Simulation summary

Calculations on orthorhombic chromium arsenide (010) (3.6 Å film) with SevenNet-0 (machine-learned potential) yield a surface energy of 0.78 J/m2. Calculations on a neutral B vacancy (6-fold site) in α-boron (R-3m) (48-atom cell, from the pure elements) with SevenNet-l3i5+D3(BJ) (machine-learned potential) yield an E_form of 2.71 eV. With LDA, we obtain for Ga2AlInO6 (R3) a theoretical band gap Eg of 2.62 eV. Calculations on ScNbSi (Fmmm) with AM05 (remark: doubtful: it includes the strain energy of another functional's geometry) yield a ΔHf of -0.68 eV atom⁻¹. Calculations on Pd substituting for Cu in Cu2InAlO4 (C2/m) (25% Pd) with PBEsol+U yield a net spin magnetisation per cell of 0.999 Bohr magnetons and a maximum spin magnetic moment on a single atom of 0.403 Bohr magnetons. Calculations on the (010) surface of Cd3Zn2S5 (Cm) (8.1 Å film) with Stillinger-Weber (force field) yield a surface energy of 1.00 J/m2. With optB86b-vdW, we obtain for a sheet of zirconium triselenide (P21/m) (2 layers) (remark: doubtful) a DOS within ~0.2 eV of EF of 0.100 states/eV per atom. Calculations on a neutral Sc monovacancy (site 2 of 2) in ordered Sc0.5In0.5N (P2/m) (24-atom cell) with LDA (remark: doubtful: the moment doesn't fit the electron count, so bands are partly filled on this k-mesh) yield a theoretical largest eigenvalue gap in the neighborhood of the Fermi level of 1.352 eV and a theoretical highest occupied to lowest unoccupied eigenvalue gap of 0.000 eV. With PBEsol, we obtain for Cd substituting for Mg in MgCuZn (Imma) (8.33% Cd) a DOS within ~0.4 eV of EF of 0.270 states/eV per atom. With PBEsol, we obtain for the (0001) surface of alpha-quartz SiO2 (P3121) (7.3 Å film) a CBM depth below vacuum of 4.91 eV. Experimentally, SiO2 (amorphous) has an electron affinity of 0.9 eV (300 K, approximate). With PBE, we obtain for Sb substituting for As in In2AsP (P-4m2) (1 in 8) an a-axis length of 4.311 Å, a cell length c of 6.112 Å, a ⟨dNN⟩ (dopant site, 4-fold coordination) of 2.799 Å and a relative change in mean atomic volume of 1.363 %. Calculations on Cu3Sn (0001) (P63/mmc) (4.2 Å film) with r²SCAN yield a DOS within ~0.2 eV of EF of 0.501 states/eV per atom. With PBEsol, we obtain for the (0001) surface of rhombohedral Sb (R-3m) (7.4 Å film) a surface energy of 0.27 J/m2. With HSE06@PBE, we obtain for ordered Mg0.5Zn0.5O (11-20) (P3m1) (9.8 Å film) an ionisation energy of 7.21 eV. With r²SCAN, we obtain for a (001) film of Sc2InN3 (about 10 Å thick ({110} on the underlying cubic axes)) a CBM depth below vacuum of 2.85 eV. With PBE, we obtain for BaAg2S2 (11-20) (P-3m1) (8.8 Å film) an ionisation energy of 4.08 eV.